YZrNi$_2$ in P2$_1$/m, monoclinic was studied in DFT (r2SCAN), where its density equals 6.79 g/cm³, its energy above competing phases equals 11 meV/atom, its cohesive energy equals 5.18 eV/atom and its states at Fermi level equals 0.68 per eV per atom.

Within r²SCAN+rVV10, CsPt$_2$Sb$_2$ in I4/mmm, tetragonal is found to have a density of 8.73 g/cm³, an energy above competing phases of 77 meV/atom, a cohesive energy of 4.19 eV/atom and a states at Fermi level of 0.43 per eV per atom.